Calculated properties

Ag2O3 [Fdd2], -2% biaxial strain in the (100) plane; MACE-MPA-0 (machine-learned potential); strain energy per atom 3.420 meV atom⁻¹; mean in-plane stress σ∥ (positive = tensile) -2.118 GPa
Mg2TeCl2 [P-3m1]; rev-vdW-DF2; harmonic average of the effective mass of holes over crystal directions 0.364 mₑ; GH 16.73 GPa; E_VRH 41.76 GPa; C11 75.46 GPa; C12 21.05 GPa
Hf2V3N5 [P-6m2], on the lattice of Nb2V3N5; PBEsol; average nearest-neighbour interatomic distance 2.083 Å; mean bond length between the Hf site and its 6 nearest neighbours 2.216 Å
Fe5Hg [Cmmm]; HSE06; ΔEf 0.13 eV/atom
Ti6N6TeS2 [P-31m]; HSE06; computed E_gap 0.00 eV
GaAl4N2Sb3 [R3m]; r2SCAN; ΔEf -0.04 eV/atom
LaNi2Sb2 [I4/mmm]; LDA; computed E_gap 0.00 eV
C6H6I2N2O [P-1]; LDA (remark: doubtful: it includes the strain energy of another functional's geometry); ΔEf -0.35 eV/atom